Computed values

formula; system; method; result
gaseous GeEtCl⁻; doublet, anion of: chloro(ethyl)germanium; ωB97X-D3(BJ); "central atom–ligand distance d(Ge–C) 2.033 Å; Ge–Cl interatomic distance 2.357 Å; carbon–germanium–chlorine angle 93 °"
gaseous GeMe(OH)2⁺; singlet, cation of: dihydroxo(methyl)germanium; ωB97X-D3(BJ); "Ge–C interatomic distance 1.902 Å; central atom–ligand distance d(Ge–O) 1.701 Å; smallest C–Ge–O bond angle 120 °; maximum C-Ge-O angle 129 °; O–Ge–O interatomic angle 111 °"
gaseous GeMe3Br; -; PBE0-D3(BJ); "distance from the central Ge to the ligand C atom 1.939 Å; distance from the central Ge to the ligand Br atom 2.337 Å; central Ge atomic charge from intrinsic atomic orbitals 1.00 e; Bader partial charge on the Ge centre 1.61 e"
gaseous GeMe2(SiH3); name: dimethyl(silyl)germanium; ωB97X-D3(BJ); "central atom–ligand distance d(Ge–C) 1.963 Å; Ge–Si interatomic distance 2.365 Å; C–Ge–C interatomic angle 109 °; carbon–germanium–silicon angle 113 °"
gaseous GeMe3(OSiH3); name: trimethyl(siloxy)germane; ωB97X-D3(BJ); "central atom–ligand distance d(Ge–C) 1.945 Å; Ge–O interatomic distance 1.797 Å; C-Ge-C bond angle (min.) 112 °; max. bond angle C-Ge-C 113 °; smallest C–Ge–O bond angle 105 °; maximum C-Ge-O angle 107 °"
gaseous GeMeBr; name: bromo(methyl)germanium; ωB97X-D3(BJ); "Ge–C interatomic distance 1.978 Å; Ge–Br interatomic distance 2.343 Å; bromine–germanium–carbon angle 96 °"
gaseous GeMe(NH2)3⁺; doublet, cation of: triamino(methyl)germane; ωB97X-D3(BJ); "Ge–C interatomic distance 1.906 Å; shortest central atom–ligand distance d(Ge–N) 1.768 Å; max. central atom-ligand distance d(Ge-N) 1.877 Å; smallest C–Ge–N bond angle 114 °; maximum C-Ge-N angle 119 °; N-Ge-N bond angle (min.) 84 °"
gaseous GeMeEt; name: ethyl(methyl)germanium; ωB97X-D3(BJ); "central atom–ligand distance d(Ge–C) 1.990 Å; C–Ge–C interatomic angle 96 °"